Calculated properties

| compound | symmetry | system | method | remark | result |
|---|---|---|---|---|---|
| hafnium oxide | Pca2_1, no. 29 | vacancy-silicon pair (Vac_Hf–Si_Hf), minimum-energy geometry along the jump path | HSE06 | a rival form or path lies close; not checked against measurements | relaxation volume (charge -4, Fermi level at the valence band top) 13.1 Å³; relaxation volume (charge -4, Fermi level at the conduction band bottom) 7.5 Å³ |
| rock-salt TiN(001) barrier layer of 4 atomic planes between fcc Al(111) leads | - | layer sequence from the bottom, lattice-matched with 12:10:12 surface cells, maximum strain of 3.7%, close-packed rows unrotated, leads aligned with each other | r2SCAN | an idealized interface | interlayer spacing (between the TiN and the upper Al) 2.06 Å; shortest N-Al distance (between the TiN and the upper Al) 2.02 Å; shortest Ti-Al distance (between the TiN and the upper Al) 2.86 Å |
| gaseous n-C3F7I | - | name: heptafluoro-1-iodopropane | B2GP-PLYP-D3(BJ)//ωB97X-D3(BJ) | not checked against measurements | vertical electron affinity 0.12 eV; adiabatic electron affinity 1.48 eV |
| amorphous InGaZnO4 | - | O atom (bonded to 2 In and 2 Ga; 2.80 Å from the defect) at an O vacancy holding one H (charge -1; as H on metal; the missing O was bonded to 2 Ga and 1 Zn; nearest metals In at 2.0 Å, In at 2.1 Å, In at 2.4 Å, Ga at 2.8 Å and Ga at 3.5 Å) | r2SCAN | such values missed their lab check; a learned potential made the glass; it may ionize in a larger cell; metals trap two of the electrons, and in HSE06 such forms are almost never as stable as charge +1 | quadrupole coupling C_Q of ¹⁷O -2.08 MHz; field-gradient asymmetry η 0.53 |
| the gas-phase dissociative ionization e⁻ + SnMe3(SiMe3) → SnMe2(SiMe3) + CH3⁺ + 2 e⁻ | - | - | r2SCAN-D4//ωB97X-D3(BJ) | not checked against measurements | thermochemical threshold energy at 0 K 12.74 eV |
| MoOF3 + CH3F abstraction channel of the gas-phase MoOF4 + CH3 reaction | - | - | ωB97X-D3(BJ) | - | reaction entropy at 298 K and 1 bar 40.7 J/(mol K); zero-point contribution to the reaction enthalpy 15.2 kJ/mol |
| EtCp adsorbed on Al/Co-terminated CoAl(110) | - | - | rev-vdW-DF2 | - | shortest bond from adsorbate C to surface Co 2.05 Å; shortest bond from adsorbate C to surface Al 2.38 Å; longest C-C bond length within the adsorbate 1.53 Å |
| 4H-silicon carbide | P6_3mc, no. 186 | hydrogen-carbon pair (H_i–C_i), 4H host, defect of charge -1 at the C site having 4 Si atoms between 1.88 and 1.90 Å away | r2SCAN | - | Bader charge of C (mean over 2 atoms 3.2 Å from the defect's centre) -2.74 e; Bader charge of Si (one atom 3.3 Å from the defect's centre) 2.76 e; Bader charge of C (one atom 3.5 Å from the defect's centre) -2.72 e; Bader charge of Si (one atom 4.1 Å from the defect's centre) 2.75 e |
| amorphous In-Ga-Zn oxide (In:Ga:Zn = 5:1:3) | - | In atom (bonded to 5 O; 3.89 Å from the defect) at an O vacancy holding one H (charge -1; as H on metal; the missing O was bonded to 1 Ga and 2 Zn; nearest metals In at 1.6 Å, In at 1.8 Å, Zn at 1.9 Å, Zn at 3.5 Å and In at 3.6 Å) | HSE06 on r2SCAN geometries | such values missed their lab check, which had only other elements; a learned potential made the glass; it may ionize in a larger cell; metals trap two of the electrons, and in HSE06 such forms are almost never as stable as charge +1 | quadrupole coupling C_Q of ¹¹⁵In -202 MHz |
| non-crystalline In–Ga–Zn oxide with [In]:[Ga]:[Zn] = 2:1:1 | - | O atom (bonded to 2 In and 2 Zn at 1.93 to 2.33 Å), pristine structure from quench run 1 | LAK on r2SCAN geometries | such values missed their lab check; a learned potential made the glass; the sign means little, as η is near 1 | quadrupole coupling C_Q of ¹⁷O 1.93 MHz |
| gallium nitride | - | manganese interstitial defect (Mn_i) | r2SCAN with HSE06 band edges | a lower state may be missing; such peaks were too low in GaN | emission peak if radiative (hole capture at charge +1) 1.21 eV |
| a free-standing (110) film of 8 cation layers cut from polar orthorhombic (Pca21) ZrO2 | - | polar axis c, with 4 H2O taken up on each face per 37 Å² cell | r2SCAN+rVV10 | not checked against measurements | effective coordination number in cation layer 1 (counted from the surface, mean of both faces) 6.7; effective coordination number in cation layer 2 (counted from the surface, mean of both faces) 6.5; effective coordination number in cation layer 3 (counted from the surface, mean of both faces) 6.7; effective coordination number in cation layer 4 (counted from the surface, mean of both faces) 6.7 |
| gas-phase ion-pair formation e⁻ + Ni(CO)2(NCMe) → Ni(CO)2⁻ + MeCN⁺ + e⁻ | - | NCMe: acetonitrile | r2SCAN-D4//ωB97X-D3(BJ) | not checked against measurements; the double hybrid and the other functionals disagree | thermochemical threshold energy at 0 K 12.14 eV |
| Ir(111), with a quarter layer of O in fcc hollows (2×2) | - | surface O atom (bonded to 2 Si of the adsorbate; 1.3 Å above the adsorbate-free surface's top heavy atom) beside reacted Si2H6 (split into HOSi (with O from the slab, on Ir), 4 × H (on Ir) and SiH (on Ir and O)), coverage 0.98 per nm² | r2SCAN on r2SCAN+rVV10 geometries | other products may be lower | Bader charge of O (ground state) -1.58 e; Bader charge of O (with the core hole, counting its charge) -0.97 e |
| Σ11 (332)[1-10] symmetric tilt grain boundary in diamond-cubic Si | - | - | HSE06 | not checked against measurements; may depend on the cell's size | work of separation 2.94 J/m² |
| pristine Cu(111) | - | O atom (bonded to Mo) of intact adsorbed MoO2Cl2, coverage 1.14 × 10¹⁴ cm⁻² | r2SCAN ΔSCF on r2SCAN+rVV10 geometries | its lab check passed, but had no case like this; partly dissociated, with a bond stretched by over 18%; at best metastable, as a reacted form is lower | core-level O 1s binding energy (from the Fermi level, calibrated to one measured line) 529.82 eV |
| hydroxylated wurtzite ZnO(0001) with 5.6 bridging OH/nm² | - | reaction O-H* + MoO2Cl2 → O-MoO2Cl* + HCl (first ligand exchange), periodic surface cell, 1.08 nm² | r2SCAN+rVV10 | not checked against measurements; the polar slab has an unscreened field | reaction energy (from the separated reactants to the separated products) -1.59 eV; reaction energy (from the separated reactants to the separated products, at the best site found) -1.97 eV; reaction energy (from the separated reactants to the adsorbed products, before desorption) -1.93 eV; desorption energy of the gaseous product 0.35 eV |
| niobium | Im-3m, no. 229 | - | RPBE on rescaled r2SCAN geometries | not checked against measurements | bulk ballistic conductance per area at 300 K (along [011]) 1.83 ×10¹⁵ S/m² |
| magnesium aluminate spinel | Fd-3m, no. 227 | copper interstitial defect (Cu_i) | r2SCAN | this charge state isn't settled | Bader charge of the Cu atom (defect charge +3) 1.36 e; Bader charge of the Cu atom (defect charge +2) 1.12 e; Bader charge of the Cu atom (defect charge +1) 0.61 e; Bader charge of the Cu atom (defect charge -1) -0.73 e |
| monoclinic HfO2(010) between TiN(001) electrodes | - | interstitial O (2.1 Å into the monoclinic HfO2(010) from the electrode's outer plane; nearest its centre are O at 0.0 Å, Hf at 2.0 Å and Ti at 2.1 Å) in a stack | PBEsol on r2SCAN geometries | atoms' shifts narrowly missed their lab check; one small model of the interface; the stack has a lower, rebuilt form; includes a wider rearrangement of the stack; atoms move off their sites | initial-state O 1s binding-energy shift caused by the defect (one atom 3.3 Å from the defect's centre) -0.13 eV; initial-state O 1s binding-energy shift caused by the defect (one atom 3.4 Å from the defect's centre) 0.40 eV; initial-state Ti 2p binding-energy shift caused by the defect (one atom 3.5 Å from the defect's centre) 0.13 eV; initial-state Ti 2p binding-energy shift caused by the defect (one atom 3.6 Å from the defect's centre) 0.06 eV |
| isolated neutral Sc–Ti diatomic system | - | most stable electronic state found within the spin-unrestricted approach | scalar-relativistic r2SCAN | spin-contaminated, so the true ground state's may differ | net number of unpaired spins (2 Å apart) 5 |
| clean GaAs(110) surface with an adsorbed Au_6 cluster | - | most favorable lying-down configuration | r2SCAN+rVV10 | the flat form isn't level | shortest Au-Au distance within the cluster 2.62 Å; shortest distance to a surface As atom 2.42 Å; net Bader charge on the cluster -1.20 e; net Hirshfeld spin moment on the cluster 0.0 μB; adhesion energy against the free cluster frozen in this shape (positive if bound) 8.99 eV |
| monoclinic gallium oxide | - | tungsten-for-gallium substitution (W_Ga), charge +2, spin 1/2, on the Ga site with 6 O at a mean 2.00 Å, about Cs symmetry, nucleus: W with 6 O at 1.91 to 2.07 Å, part of the defect and with the most spin | HSE06 | transition-metal guests' couplings missed their lab check; much of the isotropic part may be the PAW potential's error; the PAW potential made test molecules' isotropic parts too large; the orbital term is left out, and may be large; the isotropic part lacks core polarization; in a test radical the isotropic part was over 25% off the all-electron value | principal ¹⁸³W hyperfine value (smallest in size) -91.5 MHz; principal ¹⁸³W hyperfine value (middle in size) -101 MHz; principal ¹⁸³W hyperfine value (largest in size) -202 MHz |
| tungsten disilicide | I4/mmm, no. 139 | shear displacement by [100] across the (013) plane, interplanar spacing 2.00 Å at the slip plane | PBEsol on r2SCAN geometries | not checked against measurements | unstable stacking fault energy (relaxed only along the normal) 3149 mJ/m² |
| reaction Ru(dmpd)2* + O* → Ru(dmpd)* + CH3C(CH2)CHC(CH3)CH2O* on Ru(0001) | - | dmpd: 2,4-dimethylpentadienyl | harmonic transition-state theory on RPBE//rev-vdW-DF2 | only an estimate, as no saddle converged | log10 of the forward rate constant in s⁻¹ (200 °C, per site at unit coverages) -4.7; log10 of the forward rate constant in s⁻¹ (300 °C, per site at unit coverages) -1.4; log10 of the forward rate constant in s⁻¹ (400 °C, per site at unit coverages) 1.0; log10 of the backward rate constant in s⁻¹ (300 °C, per site at unit coverages) -9.6 |
| amorphous In-Ga-Zn oxide (In:Ga:Zn = 1:3:6) | - | O atom (neighbours Ga at 1.92 Å (which has 4 O), Zn at 1.99 Å (4 O), Zn at 2.01 Å (4 O), Zn at 2.07 Å (4 O); 2.55 Å from the defect) at an O vacancy (charge +2; the missing O was bonded to 4 Zn; nearest metals Zn at 2.2 Å, Zn at 2.3 Å, Zn at 2.5 Å, Zn at 2.6 Å and Zn at 2.7 Å) | HSE06 ΔSCF on r2SCAN geometries | not checked against measurements; a learned potential made the glass; without the cell's charged background, about 0.2 eV higher per unit of positive charge | core-level O 1s binding-energy shift (relative to its element's mean in the defect-free film) 0.66 eV |
| Mo deposition on a Mo(321) substrate by thermal ALD with sequential exposures to (η5-C5H5)2MoH2 and HCOOH | - | doses: 10 Pa for 2 s then 100 Pa for 10 s, with 5 s purges | a mean-field microkinetic model on rev-vdW-DF2 (worse than guessing on published processes) | this model missed its lab check; every site acts as a step edge in the model; the precursor already loosens a ligand as it lands; the model has no sink for the precursor's carbon, so any that stays limits growth; saturation is unsure, as dense layers rebuild the surface; self-limited growth | net Mo growth per cycle (400 °C) 2.0 atoms/nm² |
| α-Al2O3 | R-3c | interstitial Cu, charge +2, spin 1/2, about Ci symmetry, nucleus: Al with 6 O at 1.82 to 2.08 Å, 2.84 Å from the atom with the most spin, mean of 2 alike | HSE06 | the isotropic part lacks core polarization | principal ²⁷Al hyperfine value (smallest in size) -0.56 MHz; principal ²⁷Al hyperfine value (middle in size) -2.57 MHz; principal ²⁷Al hyperfine value (largest in size) -2.73 MHz |
| non-crystalline In–Ga–Zn oxide with [In]:[Ga]:[Zn] = 1:1:2 | - | Zn atom (bonded to 4 O; 3.52 Å from the defect) at interstitial H (charge -1; as a hydroxyl; nearest metals Zn at 2.5 Å, Zn at 2.6 Å, Ga at 2.9 Å, In at 3.4 Å and Ga at 3.5 Å) | LAK on r2SCAN geometries | such values missed their lab check; a learned potential made the glass; metals trap two of the electrons, and in HSE06 such forms are almost never as stable as charge +1 | quadrupole coupling C_Q of ⁶⁷Zn -14.3 MHz |
| Y-doped wurtzite GaN with Y on 8.33% of cation sites | - | (0001) epitaxial film, +3% biaxial strain, alloy modeled by one Ga44Y4N48 SQS | PBEsol | the same calculation in r2SCAN+rVV10 missed its lab check | optical permittivity perpendicular to c 6.38; optical permittivity along c 6.38 |
| isolated neutral Si–S diatomic system | - | classical trajectories on the repulsive branch of the lowest potential curve found, Si impinging on stationary S, laboratory impact energy | scalar-relativistic r2SCAN | not checked against measurements | nuclear stopping cross section (at 188 eV) 280 eV Å²; nuclear stopping cross section (at 563 eV) 446 eV Å²; nuclear stopping cross section (at 1876 eV) 676 eV Å²; nuclear stopping cross section (at 5628 eV) 831 eV Å² |
| non-crystalline In–Ga–Zn oxide with [In]:[Ga]:[Zn] = 2:2:1 | - | metal atom (of those within 4 Å) whose 1s level changes most at interstitial H (charge +1) | HSE06 ΔSCF on r2SCAN geometries | not checked against measurements; a learned potential made the glass; without the cell's charged background, about 0.2 eV higher per unit of positive charge; some sites include a lasting rearrangement of the glass | core-level Ga 2p binding-energy shift (relative to its element's mean in the defect-free film, mean over 11 sites where that is Ga) 0.41 eV; core-level Ga 2p binding-energy shift (relative to its element's mean in the defect-free film, lowest of 11 sites where that is Ga) -0.11 eV; core-level Ga 2p binding-energy shift (relative to its element's mean in the defect-free film, highest of 11 sites where that is Ga) 0.99 eV; core-level Ga 2p binding-energy shift (relative to its element's mean in the defect-free film, mean over the 8 sites where it's bonded to 4 O) 0.40 eV; core-level Ga 2p binding-energy shift (relative to its element's mean in the defect-free film, mean over the 3 sites where it's bonded to 5 O) 0.43 eV; core-level In 3d binding-energy shift (relative to its element's mean in the defect-free film, mean over 11 sites where that is In) 0.26 eV |